PBE predicts that cubic In4Sb3As [No. 215] has a ρ of 5.373 g/cc, a mean NN distance of 2.779 Å, a length of lattice vector a of 6.526 Å, an average nearest-neighbor distance around As (CN = 4) of 2.730 Å and an average nearest-neighbor distance around Sb (CN = 4) of 2.859 Å.
PBEsol gives trigonal Si2SnC [No. 157] a ρ of 4.511 g/cc, a mean NN distance of 2.006 Å, a length of lattice vector a of 6.255 Å, a c-axis length of 6.091 Å and an average nearest-neighbor distance around C (CN = 4) of 2.018 Å.
PBE+D3(BJ) gives trigonal Sb6Te5Se [No. 156] a ρ of 6.600 g/cc, a mean NN distance of 3.000 Å, a length of lattice vector a of 4.262 Å, a c-axis length of 23.15 Å and an average nearest-neighbor distance around Sb (CN = 3) of 2.974 Å.
PBE predicts that orthorhombic SnSO [No. 33] has a ρ of 5.019 g/cc, a mean NN distance of 2.195 Å, a length of lattice vector a of 5.904 Å, a b lattice parameter of 7.005 Å, a c-axis length of 5.336 Å and an average nearest-neighbor distance around O (CN = 3) of 2.323 Å. In the lab, SnSO (phase not stated) shows a density of 5.31 g/cm³ (experimental, not X-ray).
PBEsol gives orthorhombic SnGeSi2O8 [No. 71] a ρ of 5.583 g/cc, a mean NN distance of 1.826 Å, a length of lattice vector a of 5.751 Å, a b lattice parameter of 6.153 Å, a c-axis length of 6.313 Å and an average nearest-neighbor distance around Ge (CN = 6) of 1.913 Å.
r2SCAN gives cubic In4SeS3 [No. 221] a ρ of 5.684 g/cc, a mean NN distance of 2.851 Å, a length of lattice vector a of 5.701 Å, an average nearest-neighbor distance around Se (CN = 6) of 2.851 Å and an average nearest-neighbor distance around S (CN = 6) of 2.851 Å.
PBEsol predicts that monoclinic Mo2WGeSi5 [No. 8] has a ρ of 7.991 g/cc, a mean NN distance of 2.598 Å, a length of lattice vector a of 8.515 Å, a b lattice parameter of 3.215 Å, a c-axis length of 9.652 Å and a cell angle beta (conventional cell) of 112.2 deg.
PBE gives Cd2SnSiO6 [R3] a ρ of 6.543 g/cc, a mean NN distance of 1.937 Å, a length of lattice vector a of 5.474 Å, a c-axis length of 13.72 Å, an average nearest-neighbor distance around Sn (CN = 6) of 2.134 Å and an average nearest-neighbor distance around Si (CN = 6) of 1.842 Å.
PBE gives orthorhombic Zr2TiC3 [No. 71] a ρ of 6.059 g/cc, a mean NN distance of 2.271 Å, a length of lattice vector a of 3.251 Å, a b lattice parameter of 4.610 Å, a c-axis length of 9.738 Å and an average nearest-neighbor distance around Zr (CN = 6) of 2.317 Å.
PBE gives tetragonal CsK2RbI2Br2 [No. 119] a ρ of 3.079 g/cc, a mean NN distance of 3.498 Å, a length of lattice vector a of 7.316 Å, a c-axis length of 14.31 Å, an average nearest-neighbor distance around Rb (CN = 6) of 3.664 Å and an average nearest-neighbor distance around K (CN = 6) of 3.588 Å.
r2SCAN predicts that monoclinic PbCdHgSeTe2 [No. 8] has a ρ of 6.996 g/cc, a mean NN distance of 2.774 Å, a length of lattice vector a of 16.89 Å, a b lattice parameter of 4.521 Å, a c-axis length of 11.05 Å and a cell angle beta (conventional cell) of 106.1 deg.
PBEsol gives trigonal Pd4Ag5Sn3 [No. 156] a ρ of 10.77 g/cc, a mean NN distance of 2.750 Å, a length of lattice vector a of 4.580 Å, a c-axis length of 11.22 Å and an average nearest-neighbor distance around Pd (CN = 8) of 2.789 Å.
PBEsol predicts that monoclinic AlW2Mo3 [No. 6] has a ρ of 12.31 g/cc, a mean NN distance of 2.683 Å, a length of lattice vector a of 2.717 Å, a b lattice parameter of 4.419 Å, a c-axis length of 7.673 Å and a cell angle beta (conventional cell) of 90.72 deg.
r2SCAN gives monoclinic Ta3Nb4VC6N2 [No. 8] a ρ of 9.956 g/cc, a mean NN distance of 2.191 Å, a length of lattice vector a of 16.64 Å, a b lattice parameter of 3.010 Å, a c-axis length of 7.675 Å and a cell angle beta (conventional cell) of 112.4 deg.
PBEsol predicts that L12 Ni3Pd [No. 221] has a ρ of 10.18 g/cc, a mean NN distance of 2.535 Å, a length of lattice vector a of 3.586 Å, an average nearest-neighbor distance around Ni (CN = 12) of 2.535 Å and an average nearest-neighbor distance around Pd (CN = 12) of 2.535 Å.
PBE predicts that rhombohedral InGaAl2O6 [No. 146] has a ρ of 5.549 g/cc, a mean NN distance of 1.926 Å, a length of lattice vector a of 5.069 Å, a c-axis length of 13.49 Å, an average nearest-neighbor distance around Ga (CN = 6) of 2.038 Å and an average nearest-neighbor distance around In (CN = 6) of 2.201 Å.
PBE gives Ir3Pd [Pm-3m] a ρ of 19.34 g/cc, a mean NN distance of 2.748 Å, a length of lattice vector a of 3.886 Å, an average nearest-neighbor distance around Pd (CN = 12) of 2.748 Å and an average nearest-neighbor distance around Ir (CN = 12) of 2.748 Å.
PBEsol gives BPS2O2 [C2] a ρ of 2.558 g/cc, a mean NN distance of 1.646 Å, a length of lattice vector a of 6.915 Å, a b lattice parameter of 7.612 Å, a c-axis length of 4.409 Å and a cell angle beta (conventional cell) of 129.5 deg.
PBEsol gives orthorhombic InGaAl2As2Sb2 [No. 42] a ρ of 4.842 g/cc, a mean NN distance of 2.546 Å, a length of lattice vector a of 8.490 Å, a b lattice parameter of 8.525 Å, a c-axis length of 11.98 Å and an average nearest-neighbor distance around Ga (CN = 4) of 2.550 Å.
PBE+D3(BJ) gives orthorhombic Au4BrCl3 [No. 44] a ρ of 7.937 g/cc, a mean NN distance of 2.330 Å, a length of lattice vector a of 6.824 Å, a b lattice parameter of 6.912 Å, a c-axis length of 8.642 Å and an average nearest-neighbor distance around Cl (CN = 2) of 2.316 Å.
PBEsol predicts that Si6Sn5Ge [P31m] has a ρ of 4.468 g/cc, a mean NN distance of 2.511 Å, a length of lattice vector a of 7.219 Å, a c-axis length of 6.874 Å, an average nearest-neighbor distance around Sn (CN = 4) of 2.591 Å and an average nearest-neighbor distance around Ge (CN = 4) of 2.419 Å.
PBE predicts that monoclinic CaMg2AsN [No. 12] has a ρ of 2.720 g/cc, a mean NN distance of 2.255 Å, a length of lattice vector a of 15.99 Å, a b lattice parameter of 4.155 Å, a c-axis length of 6.559 Å and a cell angle beta (conventional cell) of 95.64 deg.
PBEsol gives orthorhombic Ca6SiGeO2 [No. 44] a ρ of 3.034 g/cc, a mean NN distance of 2.487 Å, an average nearest-neighbor distance around Si (CN = 12) of 3.309 Å and an average nearest-neighbor distance around Ge (CN = 12) of 3.309 Å.
PBEsol gives orthorhombic MgZnSiO4 [No. 24] a ρ of 3.815 g/cc, a mean NN distance of 1.737 Å, a length of lattice vector a of 6.508 Å, a b lattice parameter of 6.814 Å, a c-axis length of 7.136 Å and an average nearest-neighbor distance around Mg (CN = 4) of 1.972 Å.